Simulation summary

Calculations on Ag7Te (space group Fm-3m) with r2SCAN yield a V_zz(Te) of 0.00 ×10²¹ V/m².
With r2SCAN, we obtain for monoclinic Mg3In4Ga2 (space group C2/c) a V_zz(Ga) of -6.20 ×10²¹ V/m², a Ga quadrupolar asymmetry parameter η_Q of 0.65, an absolute value of the nuclear quadrupole coupling constant of gallium of 25.6 MHz and a Ga NQR frequency ν_NQR (highest line) of 13.7 MHz.
Calculations on trigonal Rb3Cr2SnBr9 (space group P-3m1) with r2SCAN+U+rVV10 yield a V_zz(Cr) of -0.09 ×10²¹ V/m², a Cr quadrupolar asymmetry parameter η_Q of 0.00, an absolute value of the nuclear quadrupole coupling constant of chromium of 0.335 MHz, a Cr NQR frequency ν_NQR (highest line) of 0.167 MHz, a V_zz(Sn) of -1.30 ×10²¹ V/m² and a Sn quadrupolar asymmetry parameter η_Q of 0.00.
Calculations on orthorhombic BaLa3Se4 (space group Cmmm) with r2SCAN+rVV10 yield a V_zz(Ba) of 1.77 ×10²¹ V/m², a Ba quadrupolar asymmetry parameter η_Q of 0.46, an absolute value of the nuclear quadrupole coupling constant of barium of 10.1 MHz and a Ba NQR frequency ν_NQR (highest line) of 5.22 MHz.
Calculations on rhombohedral Mg2AgAu4Sn (space group R-3m) with r2SCAN yield a V_zz(Sn) of 1.27 ×10²¹ V/m² and a Sn quadrupolar asymmetry parameter η_Q of 0.00.
With r2SCAN, we obtain for orthorhombic Y3Zn3Sn2 (space group Cmcm) a V_zz(Sn) of 7.07 ×10²¹ V/m² and a Sn quadrupolar asymmetry parameter η_Q of 0.20.
With r2SCAN+rVV10, we obtain for monoclinic Ba2CdBiP (space group P21/m) a V_zz(P) of 5.06 ×10²¹ V/m² and a P quadrupolar asymmetry parameter η_Q of 0.46.
With r2SCAN, we obtain for monoclinic Mg13Rh (space group C2/m) a V_zz(Rh) of 1.22 ×10²¹ V/m² and a Rh quadrupolar asymmetry parameter η_Q of 0.58.
Calculations on triclinic MnV(PO4)2F2 (space group P-1) with r2SCAN+U yield a V_zz(Mn) of -0.57 ×10²¹ V/m², a Mn quadrupolar asymmetry parameter η_Q of 0.32, an absolute value of the nuclear quadrupole coupling constant of manganese of 4.51 MHz, a Mn NQR frequency ν_NQR (highest line) of 1.33 MHz, a V_zz(V) of 3.12 ×10²¹ V/m² and a V quadrupolar asymmetry parameter η_Q of 0.42.
With r2SCAN+U, we obtain for monoclinic Na3NiSiO4(CO3) (space group P21/m) a V_zz(Ni) of 2.41 ×10²¹ V/m², a Ni quadrupolar asymmetry parameter η_Q of 0.78, an absolute value of the nuclear quadrupole coupling constant of nickel of 9.42 MHz, a Ni NQR frequency ν_NQR (highest line) of 5.16 MHz, a V_zz(Si) of -2.07 ×10²¹ V/m² and a Si quadrupolar asymmetry parameter η_Q of 0.03.
With r2SCAN, we obtain for hexagonal ordered LiTa0.5Nb0.5S2 (space group P-6m2) a V_zz(Li) of -0.052 ×10²¹ V/m², a Li quadrupolar asymmetry parameter η_Q of 0.00, an absolute value of the nuclear quadrupole coupling constant of lithium of 0.051 MHz, a Li NQR frequency ν_NQR (highest line) of 0.025 MHz, a V_zz(Ta) of -6.75 ×10²¹ V/m² and a Ta quadrupolar asymmetry parameter η_Q of 0.00.
With r2SCAN, we obtain for monoclinic YP3O9 (space group Cc) a V_zz(Y) of -3.32 ×10²¹ V/m² and an Y quadrupolar asymmetry parameter η_Q of 0.47.
With r2SCAN+rVV10, we obtain for monoclinic Rb2Sc2TiS6 (space group C2/m) a V_zz(Rb) of -7.77 ×10²¹ V/m², a Rb quadrupolar asymmetry parameter η_Q of 0.10, an absolute value of the nuclear quadrupole coupling constant of rubidium of 25.1 MHz, a Rb NQR frequency ν_NQR (highest line) of 12.6 MHz, a V_zz(Sc) of 0.161 ×10²¹ V/m² and a Sc quadrupolar asymmetry parameter η_Q of 0.55.
With r2SCAN, we obtain for monoclinic RbCaCuH4 (space group P21/m) a V_zz(Rb) of 4.18 ×10²¹ V/m², a Rb quadrupolar asymmetry parameter η_Q of 0.90, an absolute value of the nuclear quadrupole coupling constant of rubidium of 13.5 MHz, a Rb NQR frequency ν_NQR (highest line) of 7.61 MHz, a V_zz(Ca) of -1.35 ×10²¹ V/m² and a Ca quadrupolar asymmetry parameter η_Q of 0.21.
With r2SCAN, we obtain for tetragonal La2Pd5Ge (space group I4mm) a V_zz(La) of 6.88 ×10²¹ V/m², a La quadrupolar asymmetry parameter η_Q of 0.16, an absolute value of the nuclear quadrupole coupling constant of lanthanum of 34.3 MHz, a La NQR frequency ν_NQR (highest line) of 7.32 MHz, a V_zz(Ge) of 4.85 ×10²¹ V/m² and a Ge quadrupolar asymmetry parameter η_Q of 0.00.
With r2SCAN+rVV10, we obtain for Rb2LiBS3 (space group C2) a V_zz(Li) of 0.108 ×10²¹ V/m², a Li quadrupolar asymmetry parameter η_Q of 0.21, an absolute value of the nuclear quadrupole coupling constant of lithium of 0.104 MHz, a Li NQR frequency ν_NQR (highest line) of 0.053 MHz, a V_zz(B) of 2.33 ×10²¹ V/m² and a B quadrupolar asymmetry parameter η_Q of 0.17.